With mBEEF, we obtain for W on the Mo site (W_Mo) (next to 5 Se and 1 Te) in triclinic NbMo3Se7Te (P1, no. 1) (substitution level 1/6) (remark: doubtful: it includes the strain energy of another functional's geometry) a substitution energy of 0.45 eV.